Simulation summary

[r²SCAN molecular dynamics] Si(111) surface capped with one H per outermost atom and then modified by adding HF at an areal density of 2.6 nm⁻², recoil ejection of H from the surface, 3.88 eV primary knock-on atom H, 1.44 Å deeper than the outermost atom, 1 H–Si bond to the slab, directed along the normal toward vacuum, 1.15 nm² cell, 0 K, one simulation: largest force drawing H back toward the surface = 2.93 eV/Å, H rise at F_max = 0.62 angstrom, angle between the flight direction and the surface normal as the H comes clear = 33 °, kinetic energy of H parallel to the surface at the moment of escape = 0.07 eV, kinetic energy E_k of the slab as the hydrogen atom comes free of the surface = 0.04 eV, largest displacement of any substrate atom when the hydrogen atom breaks free of the surface = 0.12 angstrom